Calculated properties

gas-phase ligand exchange via proton transfer MoF6 + HN(CH3)2 → Mo(N(CH3)2)F5 + HF by CCSD(T)//ωB97X-D3(BJ) (remark: the same calculation in ωB97M-V missed its lab check on activation energies; its basis overbinds saddles with such heavy atoms, so the barrier is probably too low) → 298 K activation enthalpy for the singlet channel measured from the separated-reactant asymptote 34.5 kJ mol⁻¹
gas-phase reaction Se(OEt)2 → SeH(OEt) + MeCHO by r2SCAN-D4//PBE0-D3(BJ) (remark: not checked against measurements) → single-step barrier height in enthalpy at 298 K 153.5 kJ mol⁻¹
gas-phase reaction GeMe3(NEtMe) → GeHMe3 + MeN=CHMe by r2SCAN-D4//PBE0-D3(BJ) (remark: not checked against measurements) → single-step barrier height in enthalpy at 298 K 292.1 kJ mol⁻¹
gas-phase reaction Ru(C2H5)Cp(CO) + SiF(OH)(OSiH3)2 → RuH(OSiF(OSiH3)2)(C2H5)Cp(CO), second reactant: a molecular model of a silanol beside a fluoride; surface modeled: silica by r2SCAN-D4//ωB97X-D3(BJ) (remark: not checked against measurements) → 298 K activation enthalpy for the singlet channel measured from the separated-reactant asymptote 41.2 kJ mol⁻¹
gas-phase reaction MoCpMe(CO)3 + NH3 → MoMe(NH2)(CO)3 + CpH by ωB97M(2)//PBE0-D3(BJ) (remark: not checked against measurements; the saddle lies below the separated products; the barrier from the reactants' complex may be much higher) → ΔH^‡ at 298 K for one step, referenced to isolated reactants 233.9 kJ mol⁻¹
the gas-phase reaction Al(iPr)3 → AlH(iPr)2 + propene by r2SCAN-D4//PBE0-D3(BJ) (remark: the same calculation in ωB97M-V missed its lab check; the saddle lies below the separated products) → single-step barrier height in enthalpy at 298 K 95.8 kJ mol⁻¹
gas-phase reaction InMe3 + HF → InMe2F + CH4 by r2SCAN-D4//PBE0-D3(BJ) (remark: not checked against measurements; the barrier from the reactants' complex may be much higher) → ΔH^‡ at 298 K for one step, referenced to isolated reactants -19.7 kJ mol⁻¹
gas-phase reaction B(iBu)Cl2 → BHCl2 + Me2C=CH2 by r2SCAN-D4//PBE0-D3(BJ) (remark: the same calculation in ωB97M-V missed its lab check) → single-step barrier height in enthalpy at 298 K 127.7 kJ mol⁻¹
gas-phase reaction Cu(OiPr) → Cu(OH) + propene by ωB97M-V (remark: not checked against measurements) → single-step barrier height in enthalpy at 298 K 233.9 kJ mol⁻¹, ΔG‡ (298 K, 1 bar), one step 231 kJ mol⁻¹, ΔG‡ (500 K, 1 bar), one step 228 kJ mol⁻¹, ΔG‡ (700 K, 1 bar), one step 226 kJ mol⁻¹, STS − S_reactants at 298 K and 1 bar, single step 11 J/(mol K)
gas-phase reaction cyclo[C(CH2CH3)(SiH3)CHCHCHCH] → cyclo[C(CHCH3)CHCHCHCH] + SiH4 by CCSD(T)//PBE0-D3(BJ) (remark: the same calculation in ωB97M-V missed its lab check on main-group barriers) → activation enthalpy of an individual reaction step at 298 K 289.3 kJ mol⁻¹
gas-phase reaction CH2CCHC(CH2)OH → CH2CCCCH2 + H2O by r2SCAN-D4//PBE0-D3(BJ) (remark: the same calculation in ωB97M-V missed its lab check on main-group barriers) → activation enthalpy of an individual reaction step at 298 K 303.6 kJ mol⁻¹
MoO2Cl2 + Si2H6 → MoH(O)2Cl + SiH3SiH2Cl (gas-phase ligand exchange) by ωB97M-V//ωB97X-D3(BJ) (remark: not checked against measurements) → 298 K activation enthalpy for the singlet channel measured from the separated-reactant asymptote 107.3 kJ mol⁻¹
the gas-phase reaction B(OEt)3 + NH3 → B(NH2)(OEt)2 + EtOH by PBE0-D3(BJ) (remark: not checked against measurements; the barrier from the reactants' complex may be much higher) → ΔH^‡ at 298 K for one step, referenced to isolated reactants 92.4 kJ mol⁻¹, entropy of activation at 298 K and 1 bar (elementary step, from separated reactants) -153 J/(mol K)
gas-phase reaction Hf(N(CH3)2)4 → Hf(CH3NCH2)(N(CH3)2)2 + HN(CH3)2 by PBE0-D3(BJ) (remark: the same calculation in ωB97M-V missed its lab check on main-group barriers; the saddle lies below the separated products) → activation enthalpy of an individual reaction step at 298 K 145.0 kJ mol⁻¹, transition-state entropy relative to reactants at 298 K and 1 bar, one step -16 J/(mol K)
gas-phase reaction Hf(CH3O)(MeCp)2(CH3) + Si(OH)(NH2)3 → Hf(OSi(NH2)3)(CH3O)(MeCp)(CH3) + MeCpH, second reactant: a molecular model of a silanol on nitride; surface modeled: silicon nitride; MeCpH: 1-methylcyclopentadiene by PBE0-D3(BJ)//ωB97X-D3(BJ) (remark: not checked against measurements) → 298 K activation enthalpy for the singlet channel measured from the separated-reactant asymptote 35.9 kJ mol⁻¹
the gas-phase protolysis InCl3 + HI → InCl2I + HCl by PW6B95-D3(BJ)//ωB97X-D3(BJ) (remark: the same calculation in ωB97M-V missed its lab check on activation energies) → 298 K activation enthalpy for the singlet channel measured from the separated-reactant asymptote -18.9 kJ mol⁻¹